r2SCAN+rVV10 gives rutile-type TiO₂ with 5 Hf substituted for Ti per 8 formula units (one quasi-random cell, stress-free, space group Imm2) (remark: not checked against measurements) a normalised weight w_O at the valence band edge of 0.99, a normalized projection of the CBM onto Ti atoms of 0.82, a normalized projection of the CBM onto Hf atoms of 0.09 and a normalized projection of the CBM onto O atoms of 0.09.
r2SCAN predicts that polar orthorhombic (Pca21) HfO₂ ((001) film at 0% biaxial strain, lowest unconstrained path found for polarization reversal in 32 formula units) (remark: not checked against measurements) has an energy barrier to polarisation reversal, ΔE_b of 38.5 meV per formula unit.
RPBE//r2SCAN+rVV10 predicts that the ligand transfer F* + Al(CH3)3 → CH3* + AlF(CH3)2, which hands CH3 to a top Al atom (originally bonded to 5 F) on glassy AlF₃ (1.39 nm² cell) (remark: r2SCAN+rVV10 missed its lab check on barriers; a higher saddle may lie on the way; one site of one small amorphous model) has an intrinsic barrier from the adsorbed state of 0.20 eV, a transition-state energy vs. reactants at infinite separation of 0.02 eV, a reverse barrier from the adsorbed products of 0.73 eV and an overall activation barrier including product desorption (maximum energy increase from any state to a subsequent one) of 0.46 eV.
transition-state theory on r2SCAN+rVV10 predicts that the reaction Ru(EtCp)2 → Ru(EtCp)* + EtCp* (Ru(EtCp)2 = bis(ethylcyclopentadienyl)ruthenium) on bare Mo(110) (1.12 nm² cell, gas at 10 Pa) (remark: this method missed its lab check on sticking probabilities; a higher saddle may lie on the way; crowded by its periodic images; the adsorbed molecule has a nearly broken bond; with estimated vibrations) has a common logarithm of the net per-site reaction rate in s⁻¹ at 150 °C, competition from other reactions ignored of 2.4, a common logarithm of the net per-site reaction rate in s⁻¹ at 250 °C, competition from other reactions ignored of 4.0, a common logarithm of the net per-site reaction rate in s⁻¹ at 350 °C, competition from other reactions ignored of 4.1 and a common logarithm of the net per-site reaction rate in s⁻¹ at 450 °C, competition from other reactions ignored of 4.1.
rev-vdW-DF2//r2SCAN+rVV10 predicts that H2O adsorbed on fluorinated monoclinic ZrO2(-111), with 18.0 F per nm² (coverage 0.75 per nm², intact) (remark: not checked against measurements; the surface is metastable, as it has a lower form; a bond of the surface opens) has an E_ad (negative values indicate attraction to the surface) of -0.95 eV.
r2SCAN+rVV10 predicts that the etch step (*O)3Si(CH3) + HF(g) + NH3(g) → (*O)3SiF + CH4(g) + NH3(g) (HF replacing CH3, with NH3 as the proton's relay) on SiO₂ (amorphous, Si-CH₃ coverage 4.1 nm⁻²) (at the Si that starts bonded to O at 1.61, O at 1.64, O at 1.66 and C at 1.84 Å, whose 1.84 Å bond breaks, 1.45 nm² cell) (remark: one patch of a glass that a learned potential made; one site of one small amorphous model; the saddle covers only a later part of the step; charges from the smooth valence density) has a net Bader charge on the Si atom involved in the reaction at the transition state of 3.19 e, a net Bader charge on the C atom involved in the reaction at the transition state of -0.50 e, a net Bader charge on the F atom involved in the reaction at the transition state of -0.86 e and a net Bader charge on the N atom involved in the reaction at the transition state of -1.27 e.
r2SCAN on r2SCAN+rVV10 geometries gives an O atom (bonded to Mo) of intact adsorbed MoO2Cl2 on hydroxylated wurtzite ZnO(0001), with 5.6 bridging OH per nm² (coverage 0.92 per nm²) (remark: the slab has an unscreened polarization field; partly dissociated, with a bond stretched by over 18%; a bond of the surface opens; less sure, as electrons probably drifted into a level that the hole pulls down) a final-state partial charge on O from Bader analysis, including the charge of the core hole of -0.49 e and a change in adsorbate Bader electron population from the ground state to the core-hole state (overestimates electron transfer) of 0.38.
r2SCAN molecular dynamics gives one impact of a neutral 6.8 eV Xe atom on bare Pt(111) (incident at 30° from the normal, on a line that passes 1.18 Å from Pt at the top and 1.58 Å from Pt at the top, slab at 0 K) (remark: one trajectory, not a mean) a final kinetic energy E_k of the atoms left behind after a 405 fs simulation of 1.22 eV, a ΔE_pot at end of run (405 fs) of 1.66 eV and an energy transferred to the surrounding solid, modelled by damping, over the full 405 fs trajectory of 1.32 eV.
transition-state theory on optB88-vdW//r2SCAN+rVV10 (no better than guessing on published processes) predicts that the initial uptake of (1-ethyl-1,4-cyclohexadiene)(ethylbenzene)ruthenium with no inhibitor on pristine Ru(0001) compared to a-TiO₂ with a surface OH density of 4.1 per nm² (precursor at 10 Pa) (remark: r2SCAN+rVV10 missed its lab check on sticking probabilities; first steps on ideal surfaces, not a film's selectivity; one patch of a glass that a learned potential made; this approach missed its lab check on selectivity; uptake on Ru(0001) may be too high; uptake on TiO2 is rough) has a lg of the substrate-to-substrate uptake rate ratio, Ru(0001) divided by TiO₂, T = 150 °C of 0.6.
HSE06 predicts that an O vacancy near the interface of monoclinic-phase HfO₂(001) on an amorphous SiO₂ layer (6.2 Å into the amorphous SiO2 from interface 2, at a site bonded to 2 Si) (remark: one site in one model; includes a wider rearrangement of the stack; not converged with the cell's size; this method missed its lab check) has an E(+2/0) − E_v, m-HfO₂ of 2.71 eV, a (+2/0) trap depth below the conduction band of monoclinic HfO₂ (E_C − E_T) of 2.97 eV, a (+2/0) charge transition level above the a-SiO₂ VBM of 3.31 eV and an E_C − E_t (+2/0, a-SiO₂) of 4.17 eV.
LDA gives the polar Pca2₁ phase of HfO₂ with 6.25 cat.% Ti ((111) film at +3% biaxial strain, one quasi-random Hf30Ti2O64 cell, uniform polarization reversal with the polar and spacer layers swapping roles) (remark: not checked against measurements) an energy barrier to polarisation reversal, ΔE_b of 61.9 meV per formula unit, a ΔE between final and initial polarization states, E_final − E_initial, with dopants kept on their original sites of 0.0 meV per formula unit and a c-axis spontaneous polarization, half the polarization change on switching of 45.3 μC/cm².
RPBE gives Si solutes at the symmetric Σ7 (213̄0)[0001] tilt boundary in hcp Ru (1.64 solute atoms per nm²) (remark: the same calculation in r2SCAN missed its lab check) a segregation energy at the most stable site, relative to the most stable site in bulk Ru (negative = bound) of -1.31 eV.
RPBE at r2SCAN's lattice gives the (B_Si–Bi_Si) defect complex in c-elemental silicon (charge 0, C3v symmetry) an average B–Si bond length (3 bonds of the defect B, 64-site supercell, single k-point) of 2.062 Å.
ωB97M-V/SMD//B3LYP-D4 predicts that the reaction in which H₃PO₄ cleaves the Ge–N bond of Ge(OH)₃-NHGe(OH)₃, a model fragment of an oxidised germanium nitride surface, in an aqueous medium (3 further explicit waters, etchant at 1 mol/L, associative path) (remark: this method missed its lab check) has a G(reactant complex) − G(separated reactants) at 25 °C of 12.6 kJ/mol, a ΔG of TS1 for Ge-O bond formation at 25 °C with respect to the separate reactants of 14.9 kJ/mol, a free energy ΔG of the reaction intermediate referenced to infinitely separated reactants (adduct, 25 °C) of -9.7 kJ/mol, a ΔG‡(TS2) with respect to the separated reactants for Ge–N bond scission at 25 °C of 5.8 kJ/mol and a Gibbs free energy of the product complex relative to the separated reactants at 25 °C of -26.3 kJ/mol.
r2SCAN ΔSCF on r2SCAN+rVV10 geometries gives a Cl atom (bonded to Hf; Cl-Hf 2.36 Å) of intact adsorbed HfCl4 on pristine surface of amorphous Al₂O₃ (coverage 0.90 per nm²) (remark: its lab check passed, but had no case like this; one small patch, and a learned potential made the glass; at best metastable, as a reacted form is lower) a Cl 2p3/2 BE (vs. E_vac of the adsorbate-free surface, one-point calibration to experiment) of 204.69 eV.
rev-vdW-DF2 predicts that an adlayer of Cp on Ni-terminated δ-Ni2Si(100) (axes b < a < c) (1.05 nm² cell) has a work function of the adsorbate-covered surface at 3.8 per nm² of 4.08 eV and an average Bader charge per adsorbate at a coverage of 3.8 nm⁻² of -0.40 e.
ωB97M(2)//PBE0-D3(BJ) gives the gas-phase reaction cyclo[CH2CH2CH2CH2CH2CH2CHCH] → cyclo[CH2CH2CH2CH2CH2CHCHCH] + H (remark: not checked against measurements) a molar reaction enthalpy at 298 K of 352.3 kJ/mol.
TASK on r2SCAN geometries predicts that Ta-doped SnO₂ (P42/mnm, 3.12% of Sn sites substituted, 8.6×10²⁰ cm⁻³) (periodic array of neutral dopants, at the undoped r2SCAN lattice, no spin-orbit coupling) (remark: not checked against measurements) has a mean energy of the second-lowest Ta d level in the conduction band (above the valence band edge) of 4.96 eV, a bottom of the second-lowest Ta d level in the conduction band (above the valence band edge) of 4.61 eV, a top of the second-lowest Ta d level in the conduction band (above the valence band edge) of 5.11 eV, a filling of the second-lowest Ta d level in the conduction band of 0.0 % and a share on Ta of the second-lowest Ta d level in the conduction band of 69 %.
HSE06 predicts that near-interfacial V_O in an amorphous Al₂O₃/In₃GaZn₂O₈ bilayer, both layers amorphous (6.7 Å into the amorphous In3GaZn2O8 from interface 2, total charge +1, reaction: H in the O vacancy → the vacancy + H on a nearby anion) (remark: one path at one site in one model; not checked against measurements) has an activation energy of the forward reaction of 0.49 eV.
r2SCAN predicts that the 84 O atoms in amorphous indium gallium zinc oxide with an atomic ratio of In:Ga:Zn = 1:3:6 (defect-free, quenched sample 3) (remark: such values missed their lab check; a learned potential made the glass) has an all-site mean magnitude of C_Q (e²qQ/h) for ¹⁷O of 3.78 MHz, a mean absolute ¹⁷O quadrupolar coupling constant C_Q over the 42 sites coordinated by 3 metal atoms of 4.85 MHz and a mean absolute ¹⁷O quadrupolar coupling constant C_Q over the 42 sites coordinated by 4 metal atoms of 2.72 MHz.
transition-state theory with Eckart tunneling on ωB97M-V//ωB97X-D3(BJ) gives the gas-phase reaction Si(OCH3)3(CH2CH2CH3) + Si(CH3)(OSiH3)3 → Si(CH3)(OCH3)2(CH2CH2CH3) + Si(OCH3)(OSiH3)3 (second reactant: a molecular model of a methyl; surface modeled: a low-k organosilicate) (remark: not checked against measurements) a common logarithm of the high-pressure limiting rate coefficient in cm³ molecule⁻¹ s⁻¹ at 100 °C of -47.8, a common logarithm of the high-pressure limiting rate coefficient in cm³ molecule⁻¹ s⁻¹ at 200 °C of -41.6, a common logarithm of the high-pressure limiting rate coefficient in cm³ molecule⁻¹ s⁻¹ at 300 °C of -37.5 and a common logarithm of the high-pressure limiting rate coefficient in cm³ molecule⁻¹ s⁻¹ at 400 °C of -34.6.
optB88-vdW//rev-vdW-DF2 gives Ir(CH₂CHCH₂)(CO)₃ on the Si-terminated IrSi(011) surface (axes b < a < c) (remark: the same calculation in rev-vdW-DF2 missed its lab check) an adsorption energy, with more negative values meaning stronger binding of -2.82 eV and a formation energy relative to Ir(s), CH₄(g), H₂O(g) and H₂(g) of 6.57 eV.
rev-vdW-DF2 gives the reaction CH3N(CH3)CHC(CH2)O* → CH3N(CH2)CHC(CH2)O* + H* on Cu(111) (remark: this method missed its lab check) an activation energy from the adsorbed reactant of 0.79 eV.
HSE06 gives a Ga dangling bond (backed by three N) with added OH near the interface of Al2O3 on Al0.25Ga0.75N(0001) (0.8 Å into the Al0.25Ga0.75N from interface 1, the Ga face, (0001), of Al0.25Ga0.75N against Al2O3) (remark: one site in one model; the site was built around H, so may be tight; a lower structure may be missing; the passivant also bonds to other atoms; not checked against measurements) a passivation reaction energy (negative if exothermic) exchanging atoms with O2 molecules and H2 molecules (Fermi level at mid-gap of Al0.25Ga0.75N) of -2.80 eV and a passivation reaction energy (negative if exothermic) from H2O, releasing 1/2 H2 (Fermi level at mid-gap of Al0.25Ga0.75N) of -0.18 eV.